compound & symmetry & case & functional & remark & result \\
\hline
clean W(110) surface & - & surface W atom (bonded to H and 10 W; level with the adsorbate-free surface's top heavy atom; one of 3 alike) beside reacted Zr(NMe2)4 (split into C8H23N4Zr (on W) and H (on W)), adsorption density 0.88 nm⁻² & r2SCAN on r2SCAN+rVV10 geometries & other products may be lower & Bader charge on W in the ground state 0.08 e; W Bader charge (core-hole state, incl. hole charge) -0.49 e; range (max − min) of W 4f7/2 shifts over like atoms in the initial-state approximation 0.07 eV \\
2H-WSe2 & P63/mmc & P on Se's site, 2H polytype, at the measured lattice, charge -1 & r2SCAN meta-GGA & - & 3-atom average of the W net atomic charge (Bader) at 2.4 Å from the defect center 1.04 e; 7-atom average of the Se net atomic charge (Bader) at 3.3 Å from the defect center -0.55 e; 3-atom average of the Se net atomic charge (Bader) at 3.7 Å from the defect center -0.53 e; 2-atom average of the W net atomic charge (Bader) at 4.1 Å from the defect center 1.08 e; 4-atom average of the Se net atomic charge (Bader) at 4.6 Å from the defect center -0.56 e \\